*Ru(CH$_{2}$CHCHCH$_{2}$) → *Ru(CH$_{2}$CHCHCH) + *H over Ru(0001); rev-vdW-DF2 (remark: this method puts whole depositions too far uphill); Δ$_{r}$E for separately adsorbed species -0.28 eV
propane adsorbed on α-cristobalite SiO2(101) with 4.9 single silanols per nm², coverage 0.61 per nm², intact; rev-vdW-DF2//r2SCAN+rVV10 (remark: the same calculation in r2SCAN+rVV10 missed its lab check); E$_{ads}$ (negative for stable adsorption) -0.27 eV
amorphous indium gallium zinc oxide with an atomic ratio of In:Ga:Zn = 1:1:4, Zn atom (bonded to 5 O at 1.97 to 2.39 Å), defect-free, quenched sample 4; r2SCAN with semicore states (remark: such values missed their lab check; a learned potential made the glass); ⁶⁷Zn NMR quadrupolar coupling parameter C_Q 29.8 MHz
Al(C2H5)2Cl adsorbed on Al-terminated θ-CuAl2(001); rev-vdW-DF2 (remark: this method missed its lab check on binding energies); G$_{ads}$ (harmonic), 10 Pa, 200 °C -0.16 eV; G$_{ads}$ (harmonic), 10 Pa, 300 °C 0.11 eV; G$_{ads}$ (harmonic), 10 Pa, 400 °C 0.37 eV
the gas-phase reaction Y(iPr-amd)3 + H2O → Y(OH)(iPr-amd)2 + HiPr-amd, iPr-amd: N,N'-diisopropylacetamidinato; PBE0-D3(BJ) (remark: not checked against measurements; the saddle lies below the separated products; the reactants first form a complex; the barrier from the reactants' complex may be much higher); H$_{TS}$ − ΣH(separated reactants) at 298 K, one step -50.3 kJ/mol; ΔS$_{act}$ at 298 K, 1 bar (one step, reactants at infinite separation) -172 J/(mol K)
zinc-blende GaSb (space group No. 216), P interstitial defect; HSE; nearest-neighbour P–Ga distance, charge state +1 2.27 Å; nearest-neighbour P–Ga distance, charge state 0 2.27 Å; nearest-neighbour P–Ga distance, charge state -1 2.23 Å
gaseous PtCl(CO), name: carbonylchloroplatinum; ωB97M-V//ωB97X-D3(BJ); energy of the relaxed cation relative to the cation at the neutral geometry -0.53 eV; energy change of the anion on relaxation from the neutral geometry -0.15 eV
bare amorphous InGaZnO4, etch step (*Cl)(*O)2ZnCl → the surface without it + ZnCl2(g) (ZnCl2 leaving; once the site has reacted with 2 HCl), 1.16 nm² cell; r2SCAN+rVV10 (remark: one patch of a glass that a learned potential made; the saddle covers only part of the step); q$_{TS}$(Cl) of the reacting atom (Bader) -0.66 e
amorphous oxide of In and Ga in the atomic ratio 1:5, Ga atom (neighbours O at 1.84, 1.90, 1.91 and 2.18 Å; nearest metal Ga at 2.69 Å; 1.83 Å from the defect) with the most spin in its sphere at an O vacancy (charge +1; the missing O was bonded to 3 Ga; nearest metals Ga at 1.2 Å, Ga at 1.8 Å, Ga at 3.3 Å, Ga at 3.6 Å and Ga at 3.6 Å); LAK on r2SCAN geometries (remark: a learned potential made the glass; this form is never the stable one in HSE06); l = 0 component of the spin population in the atom's PAW augmentation sphere 0.084 electrons; l = 1 projected spin population in the atom's PAW augmentation sphere 0.067 electrons; d-projected spin population within the atomic PAW sphere 0.008 electrons
an isolated pair of neutral Ne and Rh atoms, lowest electronic state found, spin-unrestricted; scalar-relativistic r2SCAN; net unpaired electron count at an internuclear distance of 0.5 Å 1; net unpaired electron count at an internuclear distance of 0.6 Å 1; net unpaired electron count at an internuclear distance of 0.7 Å 1; net unpaired electron count at an internuclear distance of 0.8 Å 1; net unpaired electron count at an internuclear distance of 0.9 Å 1; net unpaired electron count at an internuclear distance of 1 Å 1
NiSi(010) (clean surface, Pnma indexing, b = shortest axis), O atom (in CO; bonded to C) of reacted Ni(CO)4 (split into C3NiO3 (on Ni and Si) and CO (on Ni)), coverage 0.89 per nm²; PBEsol ΔSCF on r2SCAN+rVV10 geometries (remark: not checked against measurements; the thin slab distorts; the surface is metastable, as it has a lower form; other products may be lower); O 1s XPS chemical shift referenced to O bonded to C in the free Ni(CO)$_{4}$ molecule after addition of the adsorbate-free surface's work function -2.78 eV
gas-phase ion-pair formation e⁻ + ZnMe(NMe2) → Zn(NMe2)⁺ + CH3⁻ + e⁻; r2SCAN-D4//ωB97X-D3(BJ) (remark: not checked against measurements); minimum energy thermochemically required for the reaction at 0 K 10.30 eV
WCl5 adsorbed on Ir(111), with a quarter layer of O in fcc hollows (2×2), coverage 0.98 per nm², intact; r2SCAN+rVV10 (remark: not checked against measurements; a bond of the surface opens); E$_{ads}$ (negative for stable adsorption) -3.48 eV
non-crystalline Si$_{2}$N$_{2}$O, reaction Si-N + NH3 → Si-NH2 + H-N of one molecule with one Si-N bond, mean over 3 typical bonds; r2SCAN+rVV10 (remark: barely checked against measurements; a learned potential made the glass; probably about 0.2 eV too low, to judge by coupled cluster on molecules; at some sites the attacked bond doesn't fully break; at some sites a higher saddle may lie on the way); barrier height ΔE‡ relative to the infinitely separated molecule and glass 2.70 eV
RhSi (201) (space group No. 62), outer planes as cut: Si/Si/Rh/RhSi at depths of 0.0/0.4/0.7/1.0 Å, axes: 5.6 × 3.1 × 6.4 Å; optB88-vdW//rev-vdW-DF2 (remark: not checked against measurements); surface energy (at mid-range chemical potentials) 2.31 J/m^2
Si monovacancy near the SiO$_{2}$/Si(001) interface (model 3), 4.8 Å into the Si from interface 2, at a site bonded to 4 Si, Fermi level at the VBM of Si, against Si; r²SCAN (remark: one site in one model; the defect moves or rebonds away from this site; not checked against measurements); ΔE$_{f}$, charge state -1 3.50 eV